{"formula": "Mg2ZnCu3", "sg": "R-3m", "xc": "PBE", "electronic density of states near the Fermi level (within about 0.2 eV) [states/eV per atom]": 0.375}
{"formula": "In2AuP3", "sg": "P3m1", "xc": "PBEsol", "electronic density of states near the Fermi level (within about 0.2 eV) [states/eV per atom]": 0.494, "Voigt–Reuss–Hill shear modulus [GPa]": 13.00, "Young's modulus (Voigt–Reuss–Hill average) [GPa]": 36.85, "C11 [GPa]": 115.8, "C12 [GPa]": 65.60, "C13 [GPa]": 52.66}